Calculated properties

r2SCAN meta-GGA predicts that Cd2SiO4 (space group Fddd) has a mean mass of the heavier carrier of 3.46 mₑ and a ratio of the heavier carrier's mean mass to the lighter one's of 10.76.
r2SCAN+rVV10 gives monoclinic InGa2Se3 (space group C2/c) a mean mass of the heavier carrier of 0.36 mₑ.
r2SCAN+rVV10 gives orthorhombic potassium calcium triiodide (KCaI3) (space group Pnma) a mean mass of the heavier carrier of 1.58 mₑ and a ratio of the heavier carrier's mean mass to the lighter one's of 1.96.
r2SCAN meta-GGA gives trigonal SrMg2As2 (space group P-3m1) a mean mass of the heavier carrier of 0.64 mₑ.
r2SCAN meta-GGA gives trigonal SrMg2Sb2 (space group P-3m1) a mean mass of the heavier carrier of 0.50 mₑ.
r2SCAN meta-GGA predicts that orthorhombic Sr2ZnP2 (space group Pmmn) has a mean mass of the heavier carrier of 0.39 mₑ.
r2SCAN+rVV10 predicts that rhombohedral ordered In0.5Ga0.5Se (space group R3m) has a mean mass of the heavier carrier of 0.33 mₑ.